First-principles data

## KCaCO3F (P-6m2), (11-20) surface, 5.2 Å film
HSE06@PBE results
ionization potential: 6.98 eV

## SnGeO4 (0 1 0) surface (P21/c, monoclinic), film 9.3 angstroms in thickness
HSE03 results
calculated smallest direct gap: 3.117 eV

## Mn3O4 (I41/amd, tetragonal), neutral Mn vacancy defect (VMn) (site 2 of 2), 28-atom supercell, O-rich conditions
PW91 results
remark: doubtful: it includes the strain energy of another functional's geometry
defect formation energy: -1.63 eV

## Sn4AsP3 (Pm-3m, cubic)
SevenNet-0 (machine-learned potential) results
energy of formation: -0.04 eV per atom

## GaIn3O6 (R3, rhombohedral)
GGA-PBEsol results
lattice constant a: 5.387 Å
lattice constant c: 14.22 Å

## TaMoCN (P-6m2, hexagonal)
GGA-PBEsol results
lattice constant a: 3.614 Å
lattice constant c: 4.282 Å
density: 10.38 g/cm³
mean distance to the nearest neighbour: 2.087 Å
shortest distance between two atoms: 2.087 Å

## WMoSe2Te2 (P3m1, trigonal), neutral Mo vacancy defect (VMo), supercell size: 24 atoms
PBE+D3(BJ) results
mean outward shift of the defect site's first shell of neighbours: -0.073 Å
largest shift of a host atom: 0.123 Å

## InS (P63/mmc, hexagonal)
PBE+D3(BJ) results
energy of formation: -0.61 eV per atom
experiment: InS (Pnnm): formation enthalpy = -138.1 kJ/mol (298.15 K)

## W3MoSi8 (0 1 0) surface (Cmmm, orthorhombic), film 11.8 angstroms in thickness
GGA-PBE results
work function: 4.47 eV

## Pt2STeSe2 (P3m1)
PBE+D3(BJ) results
energy of formation: -0.36 eV per atom

## Mg3ZnSe4 (R-3m, rhombohedral), neutral Mg-on-Zn antisite defect (MgZn), supercell size: 32 atoms
GLLB-SC results
calculated widest gap near the Fermi level: 2.111 eV
calculated gap between filled and empty levels: 2.111 eV

## HfSnGe2O8 (Cm, monoclinic)
DFT-LDA results
remark: doubtful: it includes the strain energy of another functional's geometry
energy of formation: -2.38 eV per atom